Calculated properties

According to DFT (r2SCAN), Sn3Si4Ge7 (R3m) (remark: doubtful) has a lattice thermal conductivity κ⊥ (normal to c) at 300 K of 29.62 W m⁻¹ K⁻¹.